First-principles data

According to PBEsol, Co2Ni3 (space group C2/m) has an average DOS within approximately ±0.4 eV of the Fermi level of 1.177 states/eV per atom, an electron spin polarization in an energy window around E_F of -65.79 %, an arithmetic mean of the Voigt and Reuss shear moduli of 120.2 GPa, a Young's modulus (Voigt–Reuss–Hill average) of 308.3 GPa, a highest Γ-point phonon frequency of the simulation cell of 280.0 cm-1 and a maximum site-projected spin moment of 1.701 μB. When Co0.4Ni0.6 (alloy, Fm-3m) is measured, the Young's modulus is 199.07 GPa (film, electrodeposited). According to TM, a LaAu4(0 0 1) slab (space group I4/mmm) (7.2 Å film) has a WF of 3.75 eV.